Calculated properties

Ti₂Pd₂InGa (P6̄m2), substitutional Mn impurity at the Ti site (MnTi), 1 in 12
functional: MS1
remark: doubtful: it includes the strain energy of another functional's geometry
energy of substitution: 0.4 eV

Ta2PdSe6 (C2/m), Hf substituting for Ta, 1 in 6
functional: rev-vdW-DF2
energy of substitution: -1.0 eV

BaV₃O₈ (P2₁/m), substitutional Sr impurity at the Ba site (Sr_Ba), 1 in 4
functional: r2SCAN+rVV10
remark: doubtful: it includes the strain energy of another functional's geometry
energy of substitution: 0.6 eV

BiIO₄ (Pca2₁), substitutional H impurity at the O site (HO) (site 2 of 4), 1 in 16
functional: OFR2
remark: doubtful: it includes the strain energy of another functional's geometry
energy of substitution: 3.0 eV

MgLa₂CBi (P4/mmm), substitutional Sn impurity at the Mg site (SnMg), 1 in 6
functional: PBEsol
remark: doubtful
energy of substitution: 0.4 eV

Ge6C (C2/m), Sb substituting for Ge (site 5 of 6), 1 in 24
functional: HSE06
remark: doubtful: it includes the strain energy of another functional's geometry
energy of substitution: 0.9 eV

Mg₂Ir₂Si (C2/m), substitutional Ag impurity at the Ir site (AgIr), 1 in 12
functional: LDA
remark: doubtful: it includes the strain energy of another functional's geometry
energy of substitution: 1.7 eV

Zr₆NiCl₁₅ (Im3̄m), substitutional Te impurity at the Cl site (TeCl) (site 1 of 2), 1 in 30
functional: PBEsol
energy of substitution: 2.0 eV

MgMoN2 (P63/mmc), As substituting for Mg, 1 in 8
functional: r2SCAN+D3(BJ)
energy of substitution: 7.0 eV

SnSi6Ge7 (Cm), Sb substituting for Ge (site 7 of 7), 1 in 21
functional: PBEsol
remark: doubtful
energy of substitution: 0.9 eV

Hf₃ZrO (P1), substitutional C impurity at the O site (CO) (next to 5 Hf and 1 Zr), 1 in 6
functional: r2SCAN
remark: doubtful
energy of substitution: 3.7 eV

Mo₆CdS₈ (R3̄), substitutional Se impurity at the S site (SeS) (next to 1 Cd and 3 Mo), 1 in 16
functional: GAM
remark: doubtful: it includes the strain energy of another functional's geometry
energy of substitution: 0.6 eV

NbMnPd₁₄ (P4/mmm), substitutional In impurity at the Pd site (InPd) (site 1 of 5), 1 in 28
functional: r2SCAN
remark: doubtful: it includes the strain energy of another functional's geometry
energy of substitution: -1.8 eV

stannite Cu₂HgSnSe₄ (I4̄2m), substitutional Hf impurity at the Cu site (HfCu), 1 in 8
functional: TM
remark: doubtful: it includes the strain energy of another functional's geometry
energy of substitution: -0.2 eV

orthorhombic AgAlO₂, substitutional In impurity at the Ag site (InAg), 1 in 8
functional: HSE06
energy of substitution: -0.4 eV

TbRuGa₃ (Pm3̄m), substitutional Cu impurity at the Ru site (CuRu), 1 in 6
functional: HSE06
remark: doubtful: it includes the strain energy of another functional's geometry
energy of substitution: 1.1 eV

HfCoSi (Pnma), substitutional Cd impurity at the Hf site (CdHf), 1 in 8
functional: r2SCAN+SOC
remark: doubtful: it includes the strain energy of another functional's geometry
energy of substitution: 2.9 eV

Ru2Co3NiAl6 (Pmmm), Ga substituting for Al (next to 6 Al, 4 Co, 2 Ni and 2 Ru), 1 in 12
functional: PBEsol
energy of substitution: 0.5 eV

LiMn₃S₄F₂ (P3̄m1), substitutional Se impurity at the S site (SeS) (3-fold site), 1 in 12
functional: r2SCAN+rVV10
remark: doubtful: it includes the strain energy of another functional's geometry
energy of substitution: 0.3 eV

BaV₂P₂ (I4/mmm), substitutional Mo impurity at the vanadium site (Mo_V), 1 in 10
functional: PET-OMat-S (machine-learned potential)
energy of substitution: 0.3 eV

Cd₆SSe₂Te₃ (Cm), substitutional Hg impurity at the Cd site (HgCd) (site 5 of 6), 1 in 18
functional: SG4
remark: doubtful: it includes the strain energy of another functional's geometry
energy of substitution: 0.8 eV

La4BiAs2Se (P2/m), W substituting for Bi, 1 in 4
functional: HSE06
remark: doubtful: it includes the strain energy of another functional's geometry
energy of substitution: 6.9 eV

BeCdGe₂As₄ (I4̄), substitutional Bi impurity at the Cd site (BiCd), 1 in 5
functional: r2SCAN
energy of substitution: 2.4 eV

HfTa₄C₅ (I4/m), substitutional B impurity at the C site (BC) (next to 2 Hf and 4 Ta), 1 in 15
functional: r2SCAN
energy of substitution: 0.4 eV